DFT results

compound; space group; case; theory; remark; result
SrCaPb6; P4/mmm; -; DFT-PBE; doubtful; electronic density of states near the Fermi level (within about 0.4 eV) 0.469 states/eV per atom
tetragonal Ti2AuCu(110) slab; P4mm; thickness t = 9.0 Å; DFT (r2SCAN); -; vacuum work function 4.50 eV